Compound	Symmetry	Case	Method	Remark	Elastic constant C44 [GPa]	Poisson's ratio (Hill average)	Longitudinal speed of sound in a polycrystal [km/s]	Transverse speed of sound in a polycrystal [km/s]	Elastic Debye temperature [K]
Ga2PAs	R3m	same cell size and shape as In2PAs	PBEsol	doubtful	30.48	-0.012	4.068	2.893	311.9